Calculated properties

| Crystal | Case | Theory | Remark | Initial-state Ga 1s binding energy relative to the average for gallium in the defect-free film [eV] | Initial-state Ga 1s core-level shift (CLS) from the same atom's binding energy in the pristine structure [eV] |
|---|---|---|---|---|---|
| In-Ga-O in the amorphous phase (In:Ga at. ratio 1:2) | Ga atom (bonded to 4 O; 3.06 Å from the defect) at an O vacancy holding two H (charge 0; as two H on metals; the missing O was bonded to 1 In and 2 Ga; nearest metals Ga at 2.0 Å, Ga at 2.2 Å, In at 2.3 Å, Ga at 2.8 Å and Ga at 3.5 Å) | r²SCAN | not checked against measurements; a learned potential made the glass; with the core hole its sign may differ | 0.11 | -0.07 |
| amorphous Ga-Zn oxide (Ga:Zn = 2:1) | Ga atom (bonded to 4 O; 2.69 Å from the defect) at an O vacancy with one H 2.3 Å away (charge -1; as H on metal; the missing O was bonded to 2 Ga and 1 Zn; the metals nearest to the vacant site are Zn at 1.2 Å, Ga at 1.7 Å, Ga at 2.5 Å, Ga at 3.0 Å and Ga at 3.1 Å) | r²SCAN | not checked against measurements; a learned potential made the glass; metals trap two of the electrons; without the cell's charged background, about 0.2 eV higher per unit of positive charge; with the core hole its sign may differ | 0.07 | -0.09 |
| amorphous InGaZnO4 of low density (5.53 g/cm³) | Ga atom (neighbours O at 1.83, 1.88 and 1.94 Å; H at 1.56 Å; nearest metal Zn at 3.02 Å; 1.56 Å from the defect) at an O vacancy with one H 2.7 Å away (charge -1; as H on metal; the missing O was bonded to 1 Ga and 2 Zn; the metals nearest to the vacant site are Ga at 1.4 Å, Zn at 1.8 Å, Ga at 2.9 Å, Zn at 3.4 Å and Ga at 3.7 Å) | r²SCAN | not checked against measurements; a learned potential made the glass; metals trap two of the electrons, and in HSE06 such forms are almost never as stable as charge +1; without the cell's charged background, about 0.2 eV higher per unit of positive charge; with the core hole its sign may differ | 0.03 | -0.20 |
| amorphous In-Ga oxide (In:Ga = 3:1) | Ga atom (bonded to 4 O; 3.71 Å from the defect) at an O vacancy (charge 0; the missing O was bonded to 3 In and 1 Ga; nearest metals Ga at 1.6 Å, In at 2.0 Å, In at 2.3 Å, In at 2.7 Å and Ga at 3.4 Å) | r²SCAN | not checked against measurements; a learned potential made the glass; it may ionize in a larger cell; with the core hole its sign may differ | 0.22 | 0.01 |